Task: estimate the r²SCAN+D3(BJ) result for substitutional Br on the S site in ordered SnS0.5Se1.5 (space group P2/m, monoclinic) (site fraction 1/4).
Answer: lattice parameter a 6.591 angstrom, b 3.815 angstrom, cell length c 12.40 angstrom, average distance from the impurity site to the 3 nearest atoms 2.901 angstrom and change in average atomic volume 1.805 %

Q: What does PBE give for Ge7Si5 (space group P3m1, trigonal)?
A: The lattice parameter a is 3.986 angstrom and the cell length c is 19.51 angstrom.